Calculated properties

HSE06 (relaxed in HSE06) predicts that low-density amorphous InGaZnO4 (4.75 g/cm³) containing one interstitial O2 molecule (at a site beside a void where it rests at charge 0 as a triplet O2 molecule, with O bonded to no metal, and O bonded to no metal) (remark: a learned potential made the glass; not checked against measurements, and a related check on crystals missed; one site in one model; includes a lasting rearrangement of the glass) has a transition level below conduction band (-1/-2) of -0.22 eV.
HISS predicts that O_i defect in amorphous In-Zn oxide, cation ratio In:Zn = 5:1 (at a site where it rests at charge 0 as a peroxide ion, with O bonded to In at 2.19 Å, In at 2.26 Å, In at 2.37 Å, and O bonded to In at 2.18 Å, Zn at 2.20 Å, In at 2.23 Å) (remark: a learned potential made the glass; not checked against measurements, and a related check on crystals missed; a single hole may be bound too weakly; one site in one model; a lower form of another sort isn't counted) has a transition level below conduction band (0/-1) of 0.51 eV, a transition level below conduction band (-1/-2) of 1.32 eV, a transition level above valence band (0/-1) of 2.31 eV and a transition level above valence band (-1/-2) of 1.50 eV.
HSE06 (relaxed in HSE06) predicts that nitrogen substituting for oxygen in amorphous indium gallium zinc oxide (In:Ga:Zn = 2:2:1) (at an O site originally bonded to In at 2.10 Å, In at 2.11 Å, In at 2.16 Å, In at 2.65 Å) (remark: a learned potential made the glass; not checked against measurements, and a related check on crystals missed; the RPA puts such levels lower in energy; one site in one model) has a transition level below conduction band (+1/-1) of 1.14 eV.
HSE06 hybrid DFT predicts that the +2 charge state of a peroxide created by self-trapping of holes in a-Ga-Zn-O (Ga-to-Zn ratio of 2 to 1) (on atoms within a few Å of an O site at the top of the valence band, originally bonded to Zn at 1.86 Å, Zn at 1.87 Å, Zn at 1.90 Å) (remark: a learned potential made the glass; not checked against measurements, and a related check on crystals missed; one site in one model) has a transition level below conduction band (+2/0) of 2.39 eV and a transition level above valence band (+2/0) of 0.44 eV.
HSE06 hybrid DFT gives V_O in a-In-Ga-O (In:Ga = 1:2) (mean over 6 sites with 2 In + 1 Ga around the O site) (remark: a learned potential made the glass; not checked against measurements; the RPA puts such levels lower in energy; some of its traps are shallow in r2SCAN, and may ionise in a larger cell) a transition level below conduction band (+2/0) of 0.41 eV, a transition level below conduction band (+2/0, after any downhill hop at each charge) of 0.12 eV and a transition level below conduction band (+2/0, with both charges kept at one site) of 0.44 eV.
HISS predicts that O_i in a-In-Ga-Zn-O (In:Ga:Zn = 4:2:3) (at a site where it rests at charge 0 as a peroxide ion, with O bonded to Ga at 1.89 Å, Zn at 2.09 Å, and O bonded to Ga at 2.05 Å, Zn at 2.25 Å, In at 2.40 Å) (remark: a learned potential made the glass; not checked against measurements, and a related check on crystals missed; one site in one model) has a transition level below conduction band (0/-2) of 1.05 eV and a transition level above valence band (0/-2) of 2.09 eV.
HSE06 (relaxed in HSE06) gives substitutional N on the O site in amorphous In-Ga-O (In:Ga = 2:1) (at an O site originally bonded to Ga at 1.87 Å, Ga at 1.89 Å, In at 2.41 Å, In at 2.47 Å) (remark: a learned potential made the glass; not checked against measurements, and a related check on crystals missed; one site in one model; a lower form of another sort isn't counted) a transition level below conduction band (+1/0) of 1.14 eV and a transition level above valence band (+1/0) of 1.31 eV.
r2SCAN+rVV10+SOC predicts that freestanding monolayer h-BN with W substituted at the N site (remark: the conduction band edge is a weakly bound state; such values missed their lab check) has a transition level below conduction band (+1/0) of 4.91 eV and a transition level below conduction band (0/-1) of 1.71 eV.